ferroelectric orthorhombic hafnium oxide, O-site C adjacent to an O vacancy, charge -2, at a 4-fold site of O, C1 symmetry | PBEsol at r2SCAN's lattice | ⟨d(C–Hf)⟩ over 4 Hf neighbors of the defect C 2.112 Å